First-principles data

[DFT-PBE] Li2Ag2SO (Immm): volume = 18 Å³ per atom
[DFT-PBE] trigonal CdHgSe2 (P3m1, No. 156): formation energy = -0.4 eV per atom
[rev-vdW-DF2] SnZnSSe (R3m), sheet, 1 layer: formation energy = -0.5 eV per atom
[PBE+D3] monoclinic In3Ga3P2As4 (P2, No. 3), Si substituting for P, 1 of 4 replaced (remark: doubtful: it includes the strain energy of another functional's geometry): substitution energy = 1.5 eV